We ran r²SCAN on TlCaHfF7 (Cmcm) and found that its distance to the next valence band is 0.00 eV.
When K2UO2S2 (C2/m) is calculated with r²SCAN, the distance to the next valence band is 0.14 eV.